Simulation summary

dissociative electron attachment to gas-phase AlCl2(OCH2CF3) forming OCH2CF3⁻ and AlCl2 by ωB97M-V//ωB97X-D3(BJ) (remark: not checked against measurements) -> thermodynamic energy threshold E_thr at 0 K 2.63 eV
gas-phase ion-pair formation e⁻ + GaMe3(NMe3) → GaMe2(NMe3)⁺ + CH3⁻ + e⁻ by B2GP-PLYP-D3(BJ)//ωB97X-D3(BJ) (remark: not checked against measurements) -> thermodynamic energy threshold E_thr at 0 K 8.01 eV